Calculated properties

Compound & Functional & Static dielectric constant & lab value \\
\hline
cubic NiO & revPBE & 27.3 & static permittivity = 11.8 (at 1 MHz, capacitance) \\